MgZn2HgSe4 (Pmm2); r²SCAN; volume: 25.2 Å³/atom
Bi$_{3}$Tl$_{2}$KS$_{6}$ (C2/m, no. 12); MACE-MPA-0 (machine-learned potential); volume: 28.0 Å³/atom
Nb5Te2S2 (C2/m); GGA-PBEsol; volume: 18.5 Å³/atom
GaInScN$_{3}$ (P2$_{1}$/m, no. 11); GGA-PBE; volume: 11.5 Å³/atom
Mg2Li3NiIn2 (P-4m2); SevenNet-l3i5 (machine-learned potential); volume: 17.5 Å³/atom
Ge$_{2}$SnSiO$_{8}$ (P1, no. 1); DFT-LDA; volume: 15.4 Å³/atom
WNbSi$_{4}$ (C2/m, no. 12); PET-MAD-S 1.6 (machine-learned potential); volume: 13.9 Å³/atom
Lu$_{2}$LaCs$_{3}$S$_{6}$ (C2/m, no. 12); PET-OMat-S (machine-learned potential); volume: 29.8 Å³/atom